crystal; space group; case; functional; density of states within about 0.4 eV of the Fermi level [states/eV per atom]
Hf5NbN6; P-6m2, no. 187; neutral V_Nb center, supercell of 48 atoms; DFT-HSE06; 0.211
SrNiSiN; P4/nmm; As substituting for N, 1 in 8; DFT-PBEsol; 0.377